Task: estimate the SevenNet-l3i5 (machine-learned potential) result for Y2ZrN2S2 in P-6m2 (remark: without LO-TO splitting).
Answer: top zone-centre optical mode 617 cm⁻¹

Q: What does PBEsol give for Al₅GaP₃As₃ in P3m1 (ε_biax = -2% in the (0001) plane) (remark: without LO-TO splitting)?
A: The top zone-centre optical mode is 464 cm⁻¹.

Q: What does PET-MAD-S 1.6 (machine-learned potential) give for Cu₃MgS₂Se₂ in P3m1 (remark: without LO-TO splitting)?
A: The top zone-centre optical mode is 366 cm⁻¹.

Task: estimate the AM05 result for WC-type vanadium nitride (remark: without LO-TO splitting).
Answer: top zone-centre optical mode 616 cm⁻¹

Task: estimate the PBEsol result for W₂MoS₉ in Cmmm (remark: without LO-TO splitting).
Answer: top zone-centre optical mode 462 cm⁻¹

Q: What does PET-MAD-S 1.6 (machine-learned potential) give for In4ScAlN6 in P3m1 (remark: without LO-TO splitting)?
A: The top zone-centre optical mode is 760 cm⁻¹.

Task: estimate the PBEsol result for InScN₂ in R3̄m (ε_biax = -1% in the (0001) plane) (remark: without LO-TO splitting).
Answer: top zone-centre optical mode 621 cm⁻¹

Q: What does GFN1-xTB (tight binding) give for AgCuBr2 in P3m1 (remark: without LO-TO splitting)?
A: The top zone-centre optical mode is 188 cm⁻¹.

Q: What does rev-vdW-DF2 give for GaSBr in Pmmn (remark: without LO-TO splitting)?
A: The top zone-centre optical mode is 324 cm⁻¹.

Task: estimate the MACE-MPA-0 (machine-learned potential) result for AlGaO₃ in R3̄c (remark: without LO-TO splitting).
Answer: top zone-centre optical mode 671 cm⁻¹

Task: estimate the MEAM (force field) result for rocksalt niobium carbide (ε_biax = +1.5% in the (001) plane) (remark: without LO-TO splitting).
Answer: top zone-centre optical mode 560 cm⁻¹
In experiments on unstrained NbC (Fm-3m), the zone-centre TO phonon is 17 THz, or 567 cm⁻¹ (zone-centre optical mode, TO and LO not distinguished).

Task: estimate the SevenNet-0+D3(BJ) (machine-learned potential) result for Hf₂CaSrO₆ in P4/mmm (remark: without LO-TO splitting).
Answer: top zone-centre optical mode 818 cm⁻¹